Computed values

detailed balance with unit sticking on rev-vdW-DF2 gives Al(CH3CH(CH2)CH3)2(MeCp) adsorbed on Al-terminated D023-ZrAl3(110) (remark: this method missed its lab check on binding energies) a log10 of the rate constant for desorption in s⁻¹ at 200 °C of 5.7, a log10 of the rate constant for desorption in s⁻¹ at 300 °C of 8.1 and a log10 of the rate constant for desorption in s⁻¹ at 400 °C of 9.7. detailed balance with unit sticking on r2SCAN+rVV10//rev-vdW-DF2 gives CH₃CH₂CH₃ adsorbate on Ni₂Al₃(101̄1), Al-terminated (remark: the same calculation in rev-vdW-DF2 missed its lab check on binding energies) a log10 of the rate constant for desorption in s⁻¹ at 200 °C of 11.9, a log10 of the rate constant for desorption in s⁻¹ at 300 °C of 12.3 and a log10 of the rate constant for desorption in s⁻¹ at 400 °C of 12.6. detailed balance with unit sticking on optB88-vdW//rev-vdW-DF2 predicts that Cu(P(CH3)3)Cp adsorbed on Al/Cu-terminated θ-CuAl2(101) (remark: the same calculation in rev-vdW-DF2 missed its lab check on binding energies; a bond is so stretched that an adsorbate may be little more than its pieces; some starts fell apart, so it may be short-lived) has a log10 of the rate constant for desorption in s⁻¹ at 200 °C of -1.5, a log10 of the rate constant for desorption in s⁻¹ at 300 °C of 1.8 and a log10 of the rate constant for desorption in s⁻¹ at 400 °C of 4.1. detailed balance with unit sticking on rev-vdW-DF2 predicts that the CH₃NCH₂/Pt(111) adsorption system (remark: this method missed its lab check on binding energies) has a log10 of the rate constant for desorption in s⁻¹ at 200 °C of 1.8, a log10 of the rate constant for desorption in s⁻¹ at 300 °C of 4.7 and a log10 of the rate constant for desorption in s⁻¹ at 400 °C of 6.7. detailed balance with unit sticking on rev-vdW-DF2 gives Al(C2H5)2(dmap) adsorbed on Al/Cu-terminated η2-CuAl(001) (axes b < c < a) (dmap: 1-dimethylamino-2-propoxide) (remark: this method missed its lab check on binding energies) a log10 of the rate constant for desorption in s⁻¹ at 200 °C of -2.6, a log10 of the rate constant for desorption in s⁻¹ at 300 °C of 1.1 and a log10 of the rate constant for desorption in s⁻¹ at 400 °C of 3.8. detailed balance with unit sticking on r2SCAN+rVV10//rev-vdW-DF2 gives Co(tmeda)Cl2 adsorbed on Si-terminated CoSi2(111) (tmeda: tetramethylethylenediamine) (remark: the same calculation in rev-vdW-DF2 missed its lab check on binding energies; some starts fell apart, so it may be short-lived) a log10 of the rate constant for desorption in s⁻¹ at 200 °C of -4.4, a log10 of the rate constant for desorption in s⁻¹ at 300 °C of -0.3 and a log10 of the rate constant for desorption in s⁻¹ at 400 °C of 2.5. detailed balance with unit sticking on optB88-vdW//rev-vdW-DF2 predicts that CH3I adsorbed on Si-terminated ZrSi2(021) (axes c < a < b) (remark: the same calculation in rev-vdW-DF2 missed its lab check on binding energies) has a log10 of the rate constant for desorption in s⁻¹ at 200 °C of 7.8, a log10 of the rate constant for desorption in s⁻¹ at 300 °C of 9.1 and a log10 of the rate constant for desorption in s⁻¹ at 400 °C of 9.9. detailed balance with unit sticking on rev-vdW-DF2 predicts that CH₃CH₂CH₂CH₃ adsorbed on RuAl(110) exposing both Al and Ru atoms (remark: this method missed its lab check on binding energies) has a log10 of the rate constant for desorption in s⁻¹ at 200 °C of 9.0, a log10 of the rate constant for desorption in s⁻¹ at 300 °C of 10.2 and a log10 of the rate constant for desorption in s⁻¹ at 400 °C of 10.9. detailed balance with unit sticking on RPBE//rev-vdW-DF2 predicts that CH3NC(CH3)NCH2 adsorbed on Ni/Si-terminated NiSi(010) (axes b < a < c) (remark: the same calculation in rev-vdW-DF2 missed its lab check on binding energies) has a log10 of the rate constant for desorption in s⁻¹ at 200 °C of -4.6, a log10 of the rate constant for desorption in s⁻¹ at 300 °C of -0.4 and a log10 of the rate constant for desorption in s⁻¹ at 400 °C of 2.6.